TaAgCl6 (space group R-3, rhombohedral), +1.5% (0001) biaxial strain, out-of-plane dimension fixed by rSCAN -> calculated minimum direct band gap 2.286 eV
CaCdCu4O6 (space group Pmm2) by hybrid DFT (HSE06) -> V/N 12.2 Å³/atom
AlAuS2 (space group R-3m, rhombohedral) by DFT (LDA) -> calculated energy band gap 1.38 eV
ordered HgSe0.5S0.5 (space group P1, triclinic) by r²SCAN+D3(BJ) -> enthalpy of formation -0.27 eV atom⁻¹
ordered YCuGe0.5Sn0.5 (space group P-6m2, hexagonal), fixed La2Cu2GeSn cell by PBEsol+SOC -> density of states within about 0.2 eV of the Fermi energy 0.473 states/eV per atom
Be3Zn3Te4Se2 (space group P1) by DFT (r2SCAN) (remark: doubtful) -> electron effective mass m* 0.33 m_0
BiLi3Se3S (space group Cm, monoclinic) by DFT (r2SCAN) -> hole effective mass (harmonic mean over directions) 0.646 m_0
Sr3BaSbBr5 (space group Imm2, orthorhombic), -2.4% biaxial strain parallel to (010) by DFT (r2SCAN) -> total (electronic + ionic) dielectric constant 8.1
Al6N5P (space group P31m) by DFT (r2SCAN) -> enthalpy of formation -1.40 eV atom⁻¹
SrPtGe2Si (space group I4mm) by hybrid DFT (HSE06) (remark: doubtful: it includes the strain energy of another functional's geometry) -> enthalpy of formation -0.66 eV atom⁻¹
FeCa2O2F2 (space group I4/mmm, tetragonal) by HSE03 -> V/N 13.1 Å³/atom
AgCsAsCl6 (space group C2, monoclinic), +1% uniaxial strain parallel to [001] by DFT (r2SCAN) (remark: doubtful: the average over energy may be far from the value at the Fermi level itself, and can even change the other way) -> density of states within about 0.2 eV of the Fermi energy 0.583 states/eV per atom